DFT results

crystal; space group; case; functional; result
Cu2ZnSiTe2Se2; C2; lutetium on the silicon site; the study of a defect (r2SCAN, against HSE06's band edges); defect formation energy for a midgap Fermi level, minimized over the allowed atomic chemical potentials 1.60 eV
Ga3AlO6; P-1; interstitial Ni; the study of a defect (r2SCAN, against HSE06's band edges); "defect formation energy for a midgap Fermi level, minimized over the allowed atomic chemical potentials 2.57 eV; midgap interstitial formation energy E_form relative to the elemental phase 2.57 eV"
PdGe64; R-3m; interstitial lithium atom; the study of a defect (r2SCAN, against HSE06's band edges); "defect formation energy for a midgap Fermi level, minimized over the allowed atomic chemical potentials 0.69 eV; midgap interstitial formation energy E_form relative to the elemental phase -0.08 eV"
X2-Sc2SiO5; C2/c; interstitial Ni; the study of a defect (r2SCAN, against HSE06's band edges); "defect formation energy for a midgap Fermi level, minimized over the allowed atomic chemical potentials 2.19 eV; midgap interstitial formation energy E_form relative to the elemental phase 2.19 eV"
pyrochlore cadmium pyrotantalate; -; interstitial hydrogen atom; the study of a defect (r2SCAN, against HSE06's band edges); defect formation energy for a midgap Fermi level, minimized over the allowed atomic chemical potentials -0.44 eV
CdSb2; I4122; interstitial oxygen atom; the study of a defect (r2SCAN+rVV10, against HSE06's band edges); "defect formation energy for a midgap Fermi level, minimized over the allowed atomic chemical potentials 0.89 eV; midgap interstitial formation energy E_form relative to the elemental phase -1.60 eV"
BiTa7O19; P-6c2; interstitial arsenic atom; the study of a defect (r2SCAN, against HSE06's band edges); "defect formation energy for a midgap Fermi level, minimized over the allowed atomic chemical potentials 0.77 eV; midgap interstitial formation energy E_form relative to the elemental phase 0.77 eV"
Cd2ZnS3; Imm2; lithium on the cadmium site; the study of a defect (r2SCAN, against HSE06's band edges); defect formation energy for a midgap Fermi level, minimized over the allowed atomic chemical potentials 0.23 eV
CuGaSeS; I212121; cobalt on the gallium site; the study of a defect (r2SCAN, against HSE06's band edges); defect formation energy for a midgap Fermi level, minimized over the allowed atomic chemical potentials -0.12 eV
A-lanthanum oxide; -; interstitial cobalt atom; the study of a defect (r2SCAN, against HSE06's band edges); "defect formation energy for a midgap Fermi level, minimized over the allowed atomic chemical potentials 2.53 eV; midgap interstitial formation energy E_form relative to the elemental phase 2.53 eV"
NaBaSn; Imm2; interstitial sulfur atom; the study of a defect (r2SCAN, against HSE06's band edges); "defect formation energy for a midgap Fermi level, minimized over the allowed atomic chemical potentials 1.99 eV; midgap interstitial formation energy E_form relative to the elemental phase -2.06 eV"
titanium disulfide; R-3m; interstitial chlorine atom; the study of a defect (r2SCAN+rVV10, against HSE06's band edges); "defect formation energy for a midgap Fermi level, minimized over the allowed atomic chemical potentials 1.78 eV; midgap interstitial formation energy E_form relative to the elemental phase 0.43 eV"